a-SiO2 with 4.1 surface OH sites per nm², band of the symmetric C-H stretch of CH3 bonded to Si (2 modes per cell) at the reacting site after the step O-H* + SiMe3(OEt) → O-SiMe2(OEt)* + CH4, 1.5 nm² cell by rev-vdW-DF2 (remark: not checked against measurements; one small patch, and a learned potential made the glass; the product may have lower forms) => out-of-plane IR intensity per cell 0.9 km/mol